formula  space group  system  functional  remark  result
(110)-oriented HfN2Zn surface  I-42d  8.3 Å film  MACE-MPA-0 (machine-learned potential)  -  surface energy 1.57 J m-2
Au6Bi2Ge  P-3m1  -  r²SCAN  -  electronic DOS in a window of about ±0.2 eV centered on the Fermi energy 0.323 states/eV per atom
Co2ZnGe  P4/mmm  (110) surface, 8.0 Å film  MACE-MPA-0 (machine-learned potential)  -  surface energy 1.28 J m-2
Al8Fe4Np  I4/mmm  silicon substituting for aluminum (14-fold site), 12.5% Si  r²SCAN  -  electronic DOS in a window of about ±0.4 eV centered on the Fermi energy 0.540 states/eV per atom; spin polarisation of the electronic states near the Fermi level -14.21 %; net magnetic moment of the simulation cell (spin only) 9.647 Bohr magnetons; maximum local spin moment 3.334 Bohr magnetons
Cd3Hg2MgS6  Cm  gold substituting for mercury (site 1 of 2), 1 in 6  MACE-MPA-0 (machine-learned potential)  -  substitution energy E_sub 0.83 eV
Ir4Sb3AsS4  R3  -  HSE  -  mixing energy relative to IrSbS and IrAsS in the P213 structure 24.81 meV per atom
(100)-oriented Al2Ga3P4Sb surface  Imm2  7.9 Å film  PET-MAD-S 1.6 (machine-learned potential)  -  surface energy 0.78 J m-2
Ca3Cu7Zn2  R-3m  -  MACE-MPA-0 (machine-learned potential)  -  G_Hill 25.74 GPa; polycrystalline Young's modulus (Hill) 68.10 GPa; elastic tensor component C11 93.47 GPa; elastic tensor component C12 47.32 GPa; elastic tensor component C13 45.18 GPa; elastic tensor component C33 117.6 GPa
(110)-oriented FePtSc2 surface  P4/mmm  6.7 Å film  r²SCAN+rVV10  -  electronic DOS in a window of about ±0.2 eV centered on the Fermi energy 0.804 states/eV per atom; spin polarisation of the electronic states near the Fermi level -16.76 %; maximum local spin moment 2.663 Bohr magnetons
Ti4SiC2S  P-6m2  (11-20) surface, 4.6 Å film  r²SCAN  -  surface energy 2.35 J m-2
BiS3Sc  P2_1/m  antimony substituting for sulfur (next to 3 Bi), 1 in 24  GGA-PBEsol  -  net magnetic moment of the simulation cell (spin only) 1 Bohr magnetons; maximum local spin moment 0.336 Bohr magnetons
Ca8Sb5Te  I-4  neutral antimony-site vacancy (site 2 of 2), 28-atom cell, from the pure elements  r²SCAN+SOC  doubtful: it includes the strain energy of another functional's geometry  energy of formation 1.90 eV